{"formula": "2H-MoSe2", "sg": "P63/mmc", "xc": "r2SCAN+rVV10", "shear modulus [GPa]": 35, "Young's modulus [GPa]": 85}
{"formula": "YCrSbO6", "sg": "Cc", "xc": "r2SCAN+U", "shear modulus [GPa]": 75, "Young's modulus [GPa]": 196}
{"formula": "Cu3Mo2O9", "sg": "P-1, No. 2", "xc": "r2SCAN+U+rVV10", "shear modulus [GPa]": 31, "Young's modulus [GPa]": 78}
{"formula": "Ni4Ti5V", "sg": "P4/m, No. 83", "case": "nonmagnetic calculation", "xc": "r2SCAN", "shear modulus [GPa]": 56.4, "Young's modulus [GPa]": 152}
{"formula": "LiMg2NiO4", "sg": "C2/m", "xc": "r2SCAN+U", "shear modulus [GPa]": 111, "Young's modulus [GPa]": 269}
{"formula": "Co2MnSn3", "sg": "Cmmm, No. 65", "xc": "r2SCAN", "shear modulus [GPa]": 59, "Young's modulus [GPa]": 147}
{"formula": "Zr2Be2SiB", "sg": "P-62m", "xc": "r2SCAN", "shear modulus [GPa]": 136, "Young's modulus [GPa]": 316}
{"formula": "Co2PdZn2", "sg": "P4/mmm", "xc": "r2SCAN", "shear modulus [GPa]": 64, "Young's modulus [GPa]": 168}
{"formula": "SrAcFeTaO6", "sg": "P-1", "xc": "r2SCAN+U", "shear modulus [GPa]": 55, "Young's modulus [GPa]": 148}
{"formula": "As2CoPd3", "sg": "P-62m, No. 189", "xc": "r2SCAN", "shear modulus [GPa]": 42, "Young's modulus [GPa]": 116}
{"formula": "F6FeMn", "sg": "C2/c, No. 15", "xc": "r2SCAN+U", "shear modulus [GPa]": 33, "Young's modulus [GPa]": 71}
{"formula": "CoHf8Pd9Sn8", "sg": "F-43m, No. 216", "xc": "r2SCAN", "shear modulus [GPa]": 54, "Young's modulus [GPa]": 144}
{"formula": "Be4P2S", "sg": "I-4m2, No. 119", "xc": "r2SCAN", "shear modulus [GPa]": 77, "Young's modulus [GPa]": 183}
{"formula": "MnP-type AsFe", "sg": "Pnma, No. 62", "xc": "r2SCAN", "shear modulus [GPa]": 87, "Young's modulus [GPa]": 200}
{"formula": "CuO3V", "sg": "R3c, No. 161", "xc": "r2SCAN", "shear modulus [GPa]": 42, "Young's modulus [GPa]": 115}
{"formula": "NO3Ti4", "sg": "Pm-3m, No. 221", "xc": "r2SCAN", "shear modulus [GPa]": 111, "Young's modulus [GPa]": 287}
{"formula": "Fe4LuP2", "sg": "P42/mnm, No. 136", "xc": "r2SCAN", "shear modulus [GPa]": 63, "Young's modulus [GPa]": 163}
{"formula": "BaO3Os", "sg": "P63/mmc, No. 194", "xc": "r2SCAN", "shear modulus [GPa]": 60, "Young's modulus [GPa]": 158}
{"formula": "pilsenite (Bi4Te3)", "sg": "R-3m, No. 166", "xc": "r2SCAN+rVV10", "shear modulus [GPa]": 22, "Young's modulus [GPa]": 55}
{"formula": "FeCo2Ga4", "sg": "P4/mmm", "xc": "r2SCAN", "shear modulus [GPa]": 82, "Young's modulus [GPa]": 201}
{"formula": "BiGeTe3", "sg": "R3m, No. 160", "xc": "r2SCAN+rVV10", "shear modulus [GPa]": 5, "Young's modulus [GPa]": 14}
{"formula": "Cu12Se16V4Zr", "sg": "I-43m, No. 217", "xc": "r2SCAN", "shear modulus [GPa]": 15, "Young's modulus [GPa]": 39}
{"formula": "AgAlNi4Zn4", "sg": "P4/mmm, No. 123", "xc": "r2SCAN+rVV10", "shear modulus [GPa]": 44, "Young's modulus [GPa]": 121}
{"formula": "Fe2SiV5", "sg": "Pn-3m, No. 224", "xc": "r2SCAN", "shear modulus [GPa]": 103, "Young's modulus [GPa]": 245}